{"compound": "rhombohedral Ge2TeSe(10-17) surface", "space_group": "R3m, no. 160", "method": "r2SCAN meta-GGA", "surface energy [J/m2]": 0.2}
{"compound": "orthorhombic WFeAl2Si2", "space_group": "F222, no. 22", "method": "r2SCAN meta-GGA", "net magnetic moment [μB/atom]": 0.0}
{"compound": "Zn3Rh2TiO8", "space_group": "C2/m", "method": "r2SCAN meta-GGA", "density [g/cm³]": 6.32, "energy above competing phases [meV/atom]": 10, "cohesive energy [eV/atom]": 4.80}
{"compound": "tetragonal WMo2", "space_group": "I4/mmm, no. 139", "method": "DFT (PBEsol)", "volume [Å³/atom]": 15}
{"compound": "monoclinic Lu2MgHfO6(111) surface", "space_group": "P21/c, no. 14", "system": "against: GaAs", "method": "r2SCAN meta-GGA", "semilocal ionisation energy [eV]": 7.25, "semilocal electron affinity [eV]": 1.65}
{"compound": "orthorhombic RhIrGe2(101) surface", "space_group": "Pmn21, no. 31", "method": "r2SCAN meta-GGA", "surface energy [J/m2]": 1.4}
{"compound": "Sc2Hf3Pt3Cu2Sn5", "space_group": "C2", "system": "(10-1) surface", "method": "r2SCAN meta-GGA", "surface energy [J/m2]": 1.9}
{"compound": "tetragonal Sc2WRu5B2", "space_group": "P4/mbm, no. 127", "method": "r2SCAN meta-GGA", "net magnetic moment [μB/atom]": 0.0}